Calculated properties

## ilmenite MgTiO3
PBE0 results
highest zone-center phonon frequency with LO-TO splitting: 834 cm^-1